Computed values

| crystal | symmetry | case | functional | remark | result |
|---|---|---|---|---|---|
| Si₃CGe₂ | No. 8 | neutral missing Si atom (VSi) (site 1 of 3), 36-site supercell | HSE06 hybrid DFT | - | electronic DOS in a window of about ±0.4 eV centered on the Fermi energy 0.155 states/eV per atom |
| Ca2Cu3 | - | (10-10) film, about 11 Å thick, with Li for the outermost Ca | HISS | - | theoretical band gap Eg 0.00 eV |
| InZnZr₂ | No. 139 | (100)-oriented surface, 6.5 Å thick layer | HSE06 hybrid DFT | doubtful: it includes the strain energy of another functional's geometry | surface energy per unit area 1.53 J/m² |
| CaSrI₄ | No. 10 | - | HSE06+D3 | - | average layer spacing d_avg 7.148 Å |
| NiPt₂CoFe₆ | No. 99 | (110)-oriented surface, 7.7 Å thick layer | r2SCAN+rVV10 | - | electronic DOS in a window of about ±0.2 eV centered on the Fermi energy 0.622 states/eV per atom; spin polarization P close to the Fermi level -56.20 %; maximum local spin moment 3.424 μB |
| Zn₃AgBa₂ | No. 69 | neutral Zn interstitial (Znᵢ), 24-site supercell | WC | - | electronic DOS in a window of about ±0.4 eV centered on the Fermi energy 0.679 states/eV per atom |
| Al₅NP₃As | No. 44 | (010)-oriented surface, 7.5 Å thick layer | DFT (PBEsol) | - | average distance from each atom to its closest neighbor 2.207 Å; vertical distance between the film's topmost and bottommost nuclei 6.812 Å; minimum distance between any two atoms 1.867 Å |
| AlCsTe₂ | No. 140 | (100)-oriented surface, 13.4 Å thick layer | HSE06 hybrid DFT | - | electron affinity 2.74 eV |